Crystal & Space group & Case & Functional & Result \\
\hline
HfPd6Zn & No. 123 & (001) plane strained biaxially by +1.5% & DFT (PBEsol) & density of states within about 0.2 eV of the Fermi level 0.805 states/eV per atom; energy relative to the unstrained cell 3.048 meV/atom; mean in-plane stress, positive in tension 2.121 GPa \\
CsKAgSb & No. 11 & (001) plane strained biaxially by -2.4% & DFT (PBEsol) & lowest optical phonon at the zone centre (negative if imaginary) 42.70 cm⁻¹ \\